First-principles data

When a foreign Mo atom on the (100) crystal face of copper (Cu) (Fm-3m) (surface: vicinal (9 -1 1), unreconstructed, step direction: [011], terrace width: 11.4 Å, line density: 1 Mo per 7.6 Å of step, site: step edge, substituting Cu) is calculated with PBEsol, the height above the unrelaxed step edge is 0.07 Å, the offset from the unrelaxed step edge towards the lower terrace is -0.08 Å and the shortest Mo-Cu distance is 2.53 Å.